ordered Cd<sub>0.25</sub>Mg<sub>0.75</sub>Se<sub>0.25</sub>Te<sub>0.5</sub>S<sub>0.25</sub> in Pmm2 by PBEsol -> mean electron effective mass 0.18 electron masses